Simulation summary

CsPbVI6 (P1) by r²SCAN+U+rVV10 → average vanadium spin moment with its induced spin polarisation included 2 μB
Sc5C (R-3m, no. 166) by DFT-r2SCAN → incompressibility 68 GPa
Pd2PtSi (Fmmm, no. 69) by DFT-r2SCAN → minimum Pt–Si interatomic distance 2.39 angstrom, minimum Pd–Si interatomic distance 2.41 angstrom
NaAlUO5 (C2/c, no. 15) by r²SCAN+SOC → Eg (r2SCAN+SOC) 1.95 eV
NaHgAuS2 (Pccm, no. 49) by DFT-HSE06 → computed energy band gap 2.58 eV
In3Ga12Sn (P4/mmm, no. 123) by DFT-r2SCAN → avg. Bader vol. (In) 22.6 Å3, avg. Bader vol. (Ga) 19.7 Å3, avg. Bader vol. (Sn) 23.3 Å3
LaAu3Ga7 (R-3c, no. 167) by DFT-r2SCAN → unscreened plasma frequency 3.38 eV, Fermi velocity vF (rms) 6.39 ×10⁵ m/s, resistivity–mean free path product (ρλ) 29.3 ×10⁻¹⁶ Ω m², ωp,min 2.02 eV, highest plasma frequency ωp in any direction 3.88 eV, product of resistivity and electron mean free path along the most favourable axis 23.0 ×10⁻¹⁶ Ω m²
YbCdGe (P-62m, no. 189) by DFT-r2SCAN → R(450 nm) 55 %, R(550 nm) 56 %, R(633 nm) 57 %, R(650 nm) 56 %
Li2DyYS4 (P2/m, no. 10) by r²SCAN shifted to the HSE06 gap (remark: 4f levels left out) → direct absorption onset at α = 1 μm⁻¹ 3.86 eV, computed absorption onset relative to the band gap 0.99 eV, direct absorption onset at α = 10 μm⁻¹ 3.92 eV, direct contribution to the absorption coefficient at 589 nm 0.00 per μm, ideal solar cell efficiency for a 0.5 μm thick absorber with direct absorption only 0.1 %
Sc2RhAu6 (C2/m, no. 12) by DFT-r2SCAN → occupation n_3d per Sc atom 1.9, band center ε_3d − EF of occupied Sc states -3.00 eV, occupation n_4d per Rh atom 8.5, band center ε_4d − EF of occupied Rh states -2.31 eV, occupation n_5d per Au atom 9.7, band center ε_5d − EF of occupied Au states -4.81 eV
CaGdAlO4 (I4mm, no. 107) by DFT-r2SCAN → DOS effective mass md* of the conduction band 0.86 mₑ, effective density of states at the conduction band edge at 300 K 2e+19 cm⁻³, ΔE to next CB (same spin) 0.52 eV, hole mass 1.3 mₑ, mdh* 3.3 mₑ, hole effective density of states (Nv) at 300 K 1.5e+20 cm⁻³
SnSb (Cmcm, no. 63) by r²SCAN+rVV10 → N(EF) with SOC 0.35 per eV per atom
Na2TlSbF6 (R3, no. 146) by r²SCAN shifted to the HSE06 gap → refractive index perpendicular to the c axis at 589 nm 1.68, RI at 589 nm (along c) 1.64
Ag3Au4Ge (I4/mmm, no. 139) by DFT-r2SCAN → avg. Bader vol. (Ag) 15.8 Å3, avg. Bader vol. (Au) 19.2 Å3, avg. Bader vol. (Ge) 15.6 Å3
Li2BaV2O7 (R32, no. 155) by DFT-r2SCAN → average electron effective mass 4.20 mₑ
La5Sn2P2 (Cmce, no. 64) by r²SCAN+rVV10 → unscreened plasma frequency 1.73 eV, Fermi velocity vF (rms) 2.13 ×10⁵ m/s, resistivity–mean free path product (ρλ) 36.9 ×10⁻¹⁶ Ω m², ωp,min 1.51 eV, highest plasma frequency ωp in any direction 1.89 eV, product of resistivity and electron mean free path along the most favourable axis 31.3 ×10⁻¹⁶ Ω m²
TiV3(PO4)6 (R3, no. 146) by r²SCAN+U → onset of opposite-spin states below the top of the valence band 1.04 eV, energy of the other spin channel's band edge above the conduction band minimum 0.08 eV
Ti15NbO32 (P-4m2, no. 115) by DFT-HSE06 → computed energy band gap 0.00 eV
Mg2AgGa9 (P4/mmm, no. 123) by DFT-r2SCAN → unscreened plasma frequency 8.29 eV, Fermi velocity vF (rms) 12.4 ×10⁵ m/s, resistivity–mean free path product (ρλ) 9.27 ×10⁻¹⁶ Ω m², ωp,min 7.49 eV, highest plasma frequency ωp in any direction 8.66 eV, product of resistivity and electron mean free path along the most favourable axis 8.53 ×10⁻¹⁶ Ω m²
La2Ir3CuSi4 (P-4m2, no. 115) by DFT-r2SCAN → formation energy -0.93 eV per atom
CaPdAs (P-6m2) by DFT-r2SCAN → DOS at the Fermi level 0.42 per eV per atom
Zn2Sn (Imm2, no. 44), tin-119 Mössbauer spectra by DFT-r2SCAN → Sn Mössbauer shift δ (w.r.t. CaSnO3 or SnO2) 2.46 mm/s, electric quadrupole splitting at the tin nucleus 0.71 mm/s, Vzz(Sn) -8.32 ×10²¹ V/m²
MgGaAl6 (Amm2, no. 38) by DFT-r2SCAN → R(450 nm) 90 %, R(550 nm) 89 %, R(633 nm) 87 %, R(650 nm) 86 %
Cs2GeOS2 (C2/m, no. 12) by DFT-HSE06 → computed energy band gap 4.09 eV